LC-ωPBE run on Al7P2AsSb4 (space group No. 160), lead on the aluminum site (Pb_Al) (site 3 of 7), 1 out of 28 finished: calculated electronic gap between occupied and empty levels = 0.000 eV
HSE06 run on MgZn3STe3 (space group No. 38), phosphorus on the sulfur site (P_S), 1 out of 4 (remark: doubtful: it includes the strain energy of another functional's geometry) finished: ΔE_sub = 2.1 eV